Calculated properties

Compound  Space group  Case  Theory  Remark  (0001) out-of-plane strain [%]
ordered In0.2Al0.8N  R-3m, No. 166  -1.5% biaxial strain in the (0001) plane  PBEsol  -  0.397
ilmenite NiTiO3  -  -2.4% biaxial strain in the (0001) plane  PBE  -  2.242
In5AlAs6  P3m1  -2.25% biaxial strain in the (0001) plane  LDA  -  1.455
MnS  R-3m, No. 166  -0.8% biaxial strain in the (0001) plane  PBEsol  -  0.735
Cu6In3Al2GaO12  P-31m  -1% biaxial strain in the (0001) plane  PBE  doubtful  0.487
Al2S3  R-3c  -1.5% biaxial strain in the (0001) plane  PBE  -  0.879
Co3PtGeSi3  R3, No. 146  +2.4% biaxial strain in the (0001) plane  PBE  -  -1.867
Sc2InGaO6  P-3m1, No. 164  +2% biaxial strain in the (0001) plane  PBEsol  -  -1.351